Computed values

clean β-Si3N4(0001) slab, B atom (bonded to 4 H and B; 2.9 Å above the adsorbate-free surface's top heavy atom) of intact adsorbed B2H6, coverage 0.67 × 10¹⁴ cm⁻² by r2SCAN+rVV10 (remark: the surface is metastable, as it has a lower form; at best metastable, as a reacted form is lower) => smallest bonded B–H distance 1.18 Å, distance from B to its farthest bonded H neighbor 1.33 Å, B–B bond length 1.72 Å
LaCl3(10-10), reaction La(PEt3)* + 3 Cl* → La vacancy + LaCl3(PEt3)(g) at a top La atom (originally bonded to 8 Cl), cell area 1.96 nm² by RPBE//r2SCAN+rVV10 (remark: not checked against measurements) => etch product desorption energy 1.54 eV
aqueous conversion of [RuO2(C2H3O2)(OH)(H2O)] (trigonal bipyramidal, triplet, ligand bound by 1 carboxyl O) to [RuO2(C2H3O2)(OH)(H2O)] (trigonal bipyramidal, singlet, ligand bound by 1 carboxyl O), ligand, in any protonation state: acetate by ωB97M-V/SMD//B3LYP-D4 with 12 explicit outer waters and a learned potential's vibrations (remark: not checked against measurements; unsure by about 10 kJ/mol) => standard-state Gibbs free energy change (25 °C) 12.0 kJ/mol
BN (F-43m), C_N-C_N, charge +1, spin 1/2, about C2v symmetry, nucleus: B with 4 N at 1.56 to 1.57 Å, 2.82 Å from the atom with the most spin by r2SCAN on HSE06 geometries (remark: in a test radical the isotropic part was over 25% off the all-electron value) => ¹¹B Fermi contact term A_iso -3.90 MHz, axial part b of the boron-11 hyperfine tensor (where A∥ = a + 2b) -0.32 MHz
amorphous In-Ga-Zn-O (In:Ga:Zn = 2:3:1), O atom (bonded to 2 Ga and 2 Zn; to 1 In, 2 Ga and 1 Zn without the defect; 3.68 Å from the defect) at an O vacancy holding one H (charge -1; as H on metal; the missing O was bonded to 2 In, 1 Ga and 1 Zn; nearest metals In at 1.7 Å, Zn at 2.2 Å, Ga at 2.3 Å, In at 3.1 Å and Ga at 3.4 Å) by r2SCAN (remark: such values missed their lab check; a learned potential made the glass; it may ionize in a larger cell; metals trap two of the electrons, and in HSE06 such forms are almost never as stable as charge +1; the sign means little, as η is near 1) => NQCC C_Q for ¹⁷O 2.72 MHz, electric field gradient asymmetry parameter 1
diffusion of the pair of substitutional Al and a vacancy on Ti sites along the Σ11 (113)[1-10] symmetric tilt grain boundary in rock-salt TiN by r2SCAN (remark: not checked against measurements; not relaxed in its magnetic state) => energy of the defect at the boundary minus that of the same defect in bulk TiN -0.85 eV
monoclinic HfO2(-111) ALD starting surface with 2.3 terminal hydroxyls and 2.3 bridging hydroxyls (OH) per nm², reaction O-H* + Cu(hfac)(vtms) → O-Cu(vtms)* + Hhfac (first ligand exchange; vtms = vinyltrimethylsilane), surface supercell of 1.31 nm² by transition-state theory on HSE06-D3(BJ)//r2SCAN+rVV10 (remark: r2SCAN+rVV10 missed its lab check on barriers; a higher saddle may lie on the way; a lower path may exist; other bonds change too; the products lie above the transition state) => log10 k (s⁻¹) for barrier crossing from the adsorbed state, 100 °C -13.1, log10 k (s⁻¹) for barrier crossing from the adsorbed state, 200 °C -7.5, log10 k (s⁻¹) for barrier crossing from the adsorbed state, 300 °C -3.8, log10 k (s⁻¹) for barrier crossing from the adsorbed state, 400 °C -1.2
V_O–H complex near the Si(001)/Si4O5N2 interface, 0.6 Å deep in Si, measured from interface 2 by r2SCAN (remark: one site in one model; the same calculation in HSE06 missed its lab check) => 0/-1 CTL with respect to the VBM of Si 0.76 eV